When the (100) face of antiferroelectric potassium cyanide (top layer half a layer of KCN, then KCN, from the bulk band edges) is calculated with r2SCAN, the electron affinity is 0.6 eV. When the (10-11) face of AgVS2O8 (No. 148) (top layer half a layer of VO2, then O, from the bulk band edges) is calculated with r2SCAN+U, the electron affinity is 5.3 eV. We ran r2SCAN on the (101) face of In2Ba3O6 (No. 139) (top layer InO, then O, from the bulk band edges) and found that its electron affinity is 3.1 eV. When the (101) surface of Bi2MnSe4 (C2/m) (ending in Se over Se and Se, from the bulk band edges) is calculated with r2SCAN+rVV10, the electron affinity is 4.3 eV. When the (100) face of half-Heusler BiCoZr (top layer half a layer of Co, then ZrBi, from the bulk band edges) is calculated with HSE06, the electron affinity is 2.8 eV. We ran HSE06 on the (001) surface of PdS2O7 (P21/c) (ending in O (out of SO3) over SO2 (out of SO3) and O, from the bulk band edges) and found that its electron affinity is 5.4 eV. When the (310) face of GaCu2LaSr2O7 (No. 46) (top layer Ga, then O, from the bulk band edges) is calculated with r2SCAN, the electron affinity is 3.8 eV. We ran r2SCAN+U on the (10-1) surface of Sr2FeTaO6 (P21/c) (ending in half a plane of O over half a plane of O and O, from the bulk band edges) and found that its electron affinity is 4.0 eV. We ran HSE06 on the (010) surface of Bi2AlSe2BrCl4 (P-1) (ending in half a plane of Br over Cl, from the bulk band edges) and found that its electron affinity is 4.9 eV. We ran HSE06 on the (011) surface of YAgHfS4 (Imma) (ending in half a plane of Y over Ag, from the bulk band edges) and found that its electron affinity is 2.9 eV. When the (010) face of SrBa2O3 (No. 70) (top layer SrBa2O3, then SrBa2O3, from the bulk band edges) is calculated with r2SCAN, the electron affinity is 0.8 eV. When the (010) face of LaCa2SbO6 (No. 14) (top layer O, then O and O, from the bulk band edges) is calculated with HSE06, the electron affinity is 1.2 eV. When the (001) face of lanthanum silver oxysulfide (No. 129) (top layer half a layer of Ag, then S, from the bulk band edges) is calculated with HSE06, the electron affinity is 3.3 eV. When the (010) face of BiMg2O6P (No. 63) (top layer half a layer of O, then BiMg2, from the bulk band edges) is calculated with HSE06, the electron affinity is 0.6 eV. We ran r2SCAN on the (100) face of magnesium metaborate (No. 15) (top layer B, then 2 O, from the bulk band edges) and found that its electron affinity is -0.6 eV. We ran r2SCAN on the (10-10) face of Cu2BaGeS4 (No. 152) (top layer S, then S and BaCu, from the bulk band edges) and found that its electron affinity is 3.1 eV.